Q: What does one-shot HSE06 on r²SCAN+rVV10 orbitals and geometries give for an isolated slab with 8 metal-atom layers built from bulk P21/c Hf0.5Zr0.5O2 in the (111) orientation (Hf and Zr in alternate planes, in-plane lattice relaxed, with areas as cut, bare) (remark: not checked against measurements; the k-mesh can miss a band edge)?
A: The bulk-referenced EA on the higher-vacuum-level side of the slab is 2.60 eV and the electron affinity χ of the lower-E_vac face, referenced to the bulk conduction band minimum is 2.57 eV.

Task: estimate the r²SCAN+rVV10 result for an isolated slab with 7 metal-atom layers built from bulk P21/c ZrO2 in the (100) orientation (bare) (remark: not checked against measurements; the k-mesh can miss a band edge).
Answer: bulk-referenced EA on the higher-vacuum-level side of the slab 3.63 eV and electron affinity χ of the lower-E_vac face, referenced to the bulk conduction band minimum 3.35 eV

Task: estimate the HSE06 on r²SCAN+rVV10 geometries result for a free-standing HfO2 slab (parent phase: antipolar orthorhombic Pbca, orientation: (100), cation layers: 7) (indexed on a 10.0 × 5.2 × 5.0 Å cell, bare) (remark: not checked against measurements; the k-mesh can miss a band edge).
Answer: bulk-referenced EA on the higher-vacuum-level side of the slab 2.61 eV and electron affinity χ of the lower-E_vac face, referenced to the bulk conduction band minimum 2.37 eV

Q: What does one-shot HSE06 on r²SCAN+rVV10 orbitals and geometries give for a free-standing θ-Al2O3(100) slab (C2/m) with 6 cation layers (indexed on a 11.8 × 2.9 × 5.6 Å cell, 2×1 cell, with 2 H2O taken up on each face per 33 Å² cell) (remark: not checked against measurements; sensitive to the arrangement of H; the k-mesh can miss a band edge)?
A: The bulk-referenced electron affinity (average of the two surfaces) is 0.30 eV.